Calculated properties

[ωB97M-V/SMD//B3LYP-D4 with no outer waters] [Si(C₄H₃O₆)(OH)₃]²⁻ dissolved in water, trigonal bipyramidal, singlet, ligand bound by 1 alcohol O and 1 carboxyl O, protonated at alcohol O; ligand, in any protonation state: L-tartrate: Wiberg bond order from Si to the ligand's alcohol O = 0.66, Wiberg bond order of the Si–O(carboxyl) bond = 0.36, lowest Si–OH Wiberg bond index = 0.63, maximum Si–OH Wiberg bond index = 0.69